Calculated properties

Formula  Symmetry  System  Theory  Remark  Result
Co2IrNiTi8  I4/mmm  -  PET-OMat-S (machine-learned potential)  -  cell volume per atom 14.7 Å^3/atom
(010)-oriented NiPd3Zn2 surface  Cmmm  6.3 Å film  HISS  doubtful  work function Φ 4.65 eV